Calculated properties

At the r2SCAN on r2SCAN+rVV10 geometries level, a surface O atom (bonded to Si, and to Ta of the adsorbate; 0.3 Å below the adsorbate-free surface's top heavy atom) beside the adsorbed product of the step O-H* + TaCl5 → O-TaCl4* + HCl on α-cristobalite SiO2(101) with 4.9 single silanols per nm² (coverage 0.61 per nm²) (remark: the product may have lower forms) shows a net Bader charge of the oxygen atom in the ground state of -1.36 e and a Q_Bader of O (final state, incl. core-hole charge) of -0.82 e. At the LDA level, wurtzite AlN with Lu on 4.17% of the cation sites (stress-free, one quasi-random Al46Lu2N48 cell, lowest unconstrained path found for polarization reversal in 48 formula units) (remark: not checked against measurements) shows a ferroelectric switching barrier of 87.7 meV per formula unit. According to rev-vdW-DF2, CH2CHCH2 adsorbed on Ir(111) with a precoverage of 3.7 CH3C nm⁻² (1.61 nm² cell) (remark: this method missed its lab check on clean surfaces; the clean surface's cell may differ in width) has a change in adsorbate binding energy from the clean surface (positive = weakened, negative = strengthened) of 0.35 eV. At the r2SCAN on HSE06 geometries level, a Co-for-In substitution in bixbyite indium oxide (charge +1, spin 1/2, on the In site with 6 O at a mean 2.18 Å, about S6 symmetry, nucleus: Co with 6 O at 1.94 Å, part of the defect and with the most spin) (remark: not checked against measurements) shows an e²Qq/h (⁵⁹Co) of 112 MHz. At the r2SCAN + dilute-defect thermodynamics level, an Al interstitial in monoclinic Al8Mo3 in C2/m, no. 12 (in an open site, not as a dumbbell, lowest such form found, cell with β = 101°) (remark: not checked against measurements; uses lower magnetic states in which it wasn't relaxed) shows an apparent activation energy of defect formation at 300 °C in the perfectly stoichiometric compound of 4.07 eV, an apparent activation energy of defect formation at 300 °C for a 0.2 at.% Al excess of 3.49 eV and an apparent activation energy of defect formation at 300 °C for a 0.2 at.% Mo excess of 4.58 eV. According to r2SCAN, Ge at a substitutional site neighboring N at a substitutional site in diamond cubic silicon in Fd-3m, no. 227 (in its lowest form at each charge) has a (-/0) charge transition level above the VBM of 0.62 eV, a dε(0/-1)/dP, referenced to the VBM of -16 meV/GPa and a d(EC − ET)/dp, 0/-1 level of -2 meV/GPa. According to one-shot HSE06 on r2SCAN+rVV10 orbitals and geometries, a free-standing (010) film of 8 cation layers cut from antipolar orthorhombic (Pbca) HfO2 (indexed on a 10.0 × 5.2 × 5.0 Å cell, bare) (remark: not checked against measurements) has a surface formation energy (mean of both faces) of 1.76 J m-2, an energy above the bulk monoclinic (P21/c) polymorph of 402.4 meV per cation and a ΔE_bulk of the parent phase relative to the m-phase (P21/c) of 56.9 meV per cation. According to r2SCAN, an In atom (with a share of the trapped electrons; neighbours O at 2.09, 2.15, 2.22 and 2.28 Å; nearest metal In at 2.68 Å; 4.54 Å from the defect) at an O vacancy holding one H (charge -1; as H on metal; the missing O was bonded to 1 In, 1 Ga and 1 Zn; nearest metals Ga at 1.8 Å, Zn at 1.9 Å, In at 2.6 Å, Ga at 2.8 Å and Ga at 3.4 Å) in low-density amorphous InGaZnO4 (5.53 g/cm³) (remark: not checked against measurements; a learned potential made the glass; metals trap two of the electrons, and in HSE06 such forms are almost never as stable as charge +1; without the cell's charged background, about 0.2 eV higher per unit of positive charge; with the core hole its sign may differ) has an In 1s binding energy shift without final-state effects, relative to the In average in the defect-free film of 0.26 eV and a ΔEB(In 1s, initial state) with respect to the same site in the defect-free cell of -0.07 eV. According to rev-vdW-DF2, Mo(CH3C(CH2)(CH3)N)((CH3)3CN)Cl2 adsorbed on Mo(110) precovered with 6.8 N per nm² (1.75 nm² cell) (remark: the surface itself rearranges; the layer rearranges into a higher form than its reference, and a lower one may exist) has a shortest Mo_ads–Mo_surf distance of 2.56 Å, a shortest adsorbate-to-substrate C–Mo bond distance of 2.25 Å, a shortest adsorbate-to-substrate N–Mo bond distance of 1.94 Å, a shortest adsorbate-to-substrate Cl–Mo bond distance of 2.51 Å, a largest C-C bond length inside the adsorbate of 1.57 Å and a longest Mo–N bond in the adsorbed species of 2.07 Å. According to CCSD(T)//ωB97X-D3(BJ), the gas-phase ion-pair formation e⁻ + [GaH3]2 → GaH3⁺ (as loosely held pieces) + GaH3⁻ + e⁻ (remark: not checked against measurements) has a 0 K thermochemical limit for the reaction of 11.03 eV. According to r2SCAN-D4//ωB97X-D3(BJ), the gas-phase dissociative electron attachment e⁻ + Ge(CF3) → Ge + CF3⁻ (remark: not checked against measurements; an atom's spin-orbit lowering may be too small) has a 0 K thermochemical limit for the reaction of 0.95 eV. According to PBE0-D3(BJ)//ωB97X-D3(BJ), the gas-phase ion-pair formation e⁻ + GeBr3I → GeBr2I⁺ + Br⁻ + e⁻ (remark: not checked against measurements) has a 0 K thermochemical limit for the reaction of 7.66 eV. According to r2SCAN+rVV10//rev-vdW-DF2, CH3C(C)C(C)CH* → CH2C(C)C(C)CH* + H* on Ru(10-11) (remark: not checked against measurements) has a ΔE_rxn (species adsorbed separately) of -0.32 eV. At the r2SCAN level, H at an interstitial site in amorphous In-Ga-Zn oxide (In:Ga:Zn = 4:2:3 at. ratio) (168-atom sample no. 4, Fermi level at the conduction band minimum, against ½H2) (remark: a learned potential made the glass; not checked against measurements) shows a formation energy of the most favorable site in the +1 charge state of -1.60 eV and an energy of formation at the most favourable site (charge -1, only the hydride included at -1) of 0.74 eV. According to r2SCAN+rVV10, the reaction O-H* + MoO2Cl2 → O-MoO2Cl* + HCl (first ligand exchange) on Ge(100)-(2×1) with OH-Ge-Ge-H dimers, all oriented the same way along the row (1.28 nm² cell) has a zero-point energy correction to the activation energy from the adsorbed state of -0.15 eV, a difference in zero-point energy between the transition state and the separated reactants of -0.10 eV, a zero-point energy correction to the adsorption energy before reaction of 0.05 eV and a ZPE correction to the reaction energy, separated reactants → separated products of -0.11 eV. According to optB88-vdW//rev-vdW-DF2, Al(CH3CH(CH2)CH3)Cp adsorbed on Al/Rh-terminated RhAl(110) (remark: the same calculation in rev-vdW-DF2 missed its lab check) has an E_f [reference phases: Al(s), CH4(g), H2(g)] of 5.77 eV. According to B2GP-PLYP-D3(BJ)//ωB97X-D3(BJ), the gas-phase DI channel e⁻ + RuBr(CO)3 → 2e⁻ + Ru(CO)3⁺ + Br (remark: not checked against measurements) has a 0 K thermochemical limit for the reaction of 10.60 eV. At the HSE06 level, a Si atom (bonded to 3 O at 1.60 to 1.66 Å and 1 N at 1.77 Å; 0.5 Å into the amorphous Si3N4 from the interface) in a stack of SiO2/Si3N4 interface (remark: one small model of the interface) shows a ground-state Si partial charge from intrinsic atomic orbitals of 1.76 e. According to PBE0-D3(BJ)//ωB97X-D3(BJ), the gas-phase protolysis Mo(CH2CHCH2)Cp(CO)2 + HCOOH → Mo(HCOO)Cp(CO)2 + CH3CHCH2 (remark: the same calculation in ωB97M-V missed its lab check on transition metals' reaction enthalpies) has a heat of reaction ΔH at 298 K of 7.3 kJ/mol. At the LDA level, P21/c ZrO2 co-doped with 6.25% Y and 3.12% Si on the cation sublattice, charge-compensated by vacancies on 1.56% of O sites (stress-free, one quasi-random Zr29Y2SiO63 cell) (remark: not checked against measurements) shows a tr(ε∞)/3 of 5.12. At the r2SCAN level, a Ga atom (bonded to 4 O at 1.82 to 1.88 Å) (the higher in coupling of 2 such) in gallium zinc oxide (amorphous, 1 Ga per 2 Zn) (defect-free, quenched sample 2) (remark: such values missed their lab check; a learned potential made the glass) shows a ⁷¹Ga quadrupole coupling constant (C_Q) of 18.8 MHz and an asymmetry parameter η of the electric field gradient tensor of 0.27. At the B2GP-PLYP-D3(BJ)//ωB97X-D3(BJ) level, gaseous ReF2 (name: rhenium difluoride) (remark: not checked against measurements) shows an IP_vert of 9.87 eV, an adiabatic ionisation energy of 9.13 eV, an EA (vertical) of 1.93 eV, an electron affinity (adiabatic) of 1.96 eV and a vertical detachment energy of the anion of 2.05 eV. According to B2GP-PLYP-D3(BJ)//ωB97X-D3(BJ), electron-attachment-induced NH3 loss from gas-phase HfCl2(NH3) giving HfCl2⁻ (remark: not checked against measurements) has a 0 K thermochemical limit for the reaction of -0.52 eV. According to ωB97M-V//ωB97X-D3(BJ), the reaction MgI(NH2)⁺(g) → Mg(NH2)(g) + I⁺(g) (remark: not checked against measurements) has a dissociation energy at 0 K of 5.02 eV.